dried amorphous SiO2, with strained, exposed Si and 1.4 free OH per nm², reaction O-H* + WF6 → O-WF5* + HF (first ligand exchange), 1.45 nm² surface cell by HSE06-D3(BJ)//r2SCAN+rVV10 with a ωB97M-V cluster correction (remark: r2SCAN+rVV10 missed its lab check on barriers; may bind too strongly, as part of the slab is held; one patch of a glass that a learned potential made) => activation energy Ea measured from the adsorbed state 0.88 eV, overall energy barrier including desorption (largest rise from any state to a subsequent one) 0.88 eV
O2_ad on the iridium (111) facet already bearing Cp ligands at a surface density of 1.2 nm⁻², 1.61 nm² surface supercell by r2SCAN+rVV10//rev-vdW-DF2 (remark: the same calculation in rev-vdW-DF2 missed its lab check on clean surfaces; the clean surface's cell may differ in width) => change in adsorption energy relative to the clean surface (positive = weaker binding) -0.03 eV
CH3CH2I* dissociation to C2H5* + I* on CO/Ru(0001) with 9.8 CO species/nm², 1.02 nm² surface supercell by harmonic transition-state theory on RPBE//rev-vdW-DF2 => log10 of the reverse rate constant in s⁻¹ at 300 °C, per site at unit coverages 4.8
initially clean Al(110) with 2.2 O atoms added per nm², recoil ejection of AlO from the surface, AlO with its shared ligands kicked outward normal to the surface, its Al bonded to 6 surface Al and 1 surface O atoms, its O atoms making 2 bonds to surface Al, Al 1.29 Å under the uppermost atom, 0.90 nm², 0 K, one run at 8.59 eV recoil, fragment being the kicked atoms carrying any ligands that held on, minus any that split away by r2SCAN molecular dynamics => E_kin,n of the outgoing fragment at 108.7 fs 0.04 eV, E_kin,n of the outgoing fragment at 147.5 fs 0.43 eV, E_kin,n of the outgoing fragment at 150.5 fs 0.42 eV, E_kin,n of the outgoing fragment at 153.5 fs 0.40 eV, E_kin,n of the outgoing fragment at 156.5 fs 0.39 eV